compound & symmetry & system & method & remark & ionization potential (IP) [eV] & measured \\
\hline
trigonal cadmium iodide & P$\bar{3}$m1 & freestanding sheet, 3 layers & rVV10 & - & 6.4 & - \\
perovskite zinc metagermanate & Pnma & (001) facet, 5.0 Å film & PBEsol & - & 6.7 & - \\
monoclinic W$_{2}$MoS$_{4}$Te$_{2}$ & Cm & freestanding sheet, 1 layer & HSE06+D3 & doubtful & 5.1 & - \\
monoclinic lead selenate & P2$_{1}$/c & (001) facet, 3.5 Å film & rev-vdW-DF2 & - & 7.4 & - \\
trigonal SrMn$_{2}$F$_{6}$ & P$\bar{3}$1m & (10$\bar{1}$1) facet, 7.0 Å film & r2SCAN & - & 4.8 & - \\
monoclinic cobalt phosphoselenide & P2$_{1}$/c & (100) facet, 16.6 Å film & HSE06 & - & 5.3 & - \\
monoclinic ordered Sn$_{0.8}$Ge$_{0.2}$S$_{0.8}$Se$_{1.2}$ & Cm & freestanding sheet, 2 layers & r²SCAN+D3(BJ)-ATM & - & 6.3 & - \\
rhombohedral BiSbSeTe$_{2}$ & R$\bar{3}$m & freestanding sheet, 2 layers & HISS+SOC & - & 5.4 & - \\
rhombohedral ordered Cd$_{0.8}$Zn$_{0.2}$S & R3m & (11$\bar{2}$0) facet, 4.0 Å film & LDA & - & 6.3 & - \\
rhombohedral NiGeO$_{3}$ & R$\bar{3}$ & (11$\bar{2}$0) facet, 4.9 Å film & r2SCAN & - & 6.7 & - \\
Ga5PAs2Sb2 & Cm & (010) surface, 4.1 Å film & PBEsol+D3(BJ) & - & 5.1 & - \\
iron vanadate-IV & - & (001) facet, 4.8 Å film & r2SCAN & not the ground state & 7.7 & - \\
rhombohedral HfTeH$_{2}$ & R3m & (11$\bar{2}$0) facet, 10.6 Å film & LAK & - & 4.9 & - \\
tetragonal HgP$_{2}$ & P4$_{3}$2$_{1}$2 & (001) facet, 14.7 Å film & HISS & - & 5.3 & - \\
monoclinic CsAgS$_{3}$ & C2/c & (110) facet, 10.3 Å film & PBEsol+D3 & doubtful: a label or description may not fit the structure that was computed & 4.8 & - \\
Cs$_{2}$In$_{2}$As$_{2}$S & - & (110)-cut slab, about 12 Å thick (on the ordered crystal's own axes) & PBEsol & - & 3.4 & - \\
AgBSe2 & - & neutral Se vacancy (4-fold site) in a sheet, 32-atom cell & PBEsol & doubtful & 5.4 & - \\
ZrS2I2 & - & sheet & HLE17 & - & 7.6 & - \\
orthorhombic strontium orthostannate & Cmce & (110) facet, 7.8 Å film & HSE06 & - & 5.9 & - \\
alpha-cristobalite silica & - & (001) facet, 7.0 Å film & optB88-vdW & - & 8.3 & SiO2 (amorphous): ionisation energy 9.4 eV \\
PbGe2Br6 & C2/m & sheet, 1 layer & rVV10 & - & 6.8 & - \\
Be2HgZnS4 & Cm & (010) surface, 9.2 Å film & HSE06 & - & 6.5 & - \\
monoclinic Ca$_{2}$ZrSnS$_{6}$ & P2$_{1}$/c & (010) facet, 7.0 Å film & PBEsol & - & 5.9 & - \\
LiGeBiTe3 & P3m1 & (11-20) surface, 8.5 Å film & vdW-DF3-opt2 & - & 4.8 & - \\
trigonal RaCa$_{2}$As$_{2}$ & P$\bar{3}$m1 & (11$\bar{2}$0) facet, 12.2 Å film & PBEsol & - & 3.6 & - \\
monoclinic Ba$_{2}$Ag$_{2}$S$_{2}$Se & C2/m & (001) facet, 17.8 Å film & HLE16 & - & 5.5 & - \\
CsScS2 & P63/mmc & (11-20) surface, 3.8 Å film & r2SCAN & - & 5.1 & - \\
tetragonal ordered Cd$_{0.5}$Hg$_{0.5}$S & I$\bar{4}$2d & (110) facet, 8.3 Å film & optB88-vdW & - & 5.9 & - \\
Ca2NbN3 & C2/c & (001) surface, 10.5 Å film & PBEsol & - & 3.6 & - \\
ScBiO3 & Pnma & (100) surface, 11.7 Å film & HSE06 & - & 6.1 & - \\
tetragonal ordered CdSn$_{0.5}$Si$_{0.5}$P$_{2}$ & I$\bar{4}$ & (100) facet, 11.5 Å film & LDA & - & 5.2 & - \\
monoclinic ordered Rb$_{0.5}$K$_{0.5}$SbS$_{2}$ & C2 & (100) facet, 19.0 Å film & LDA & - & 5.0 & - \\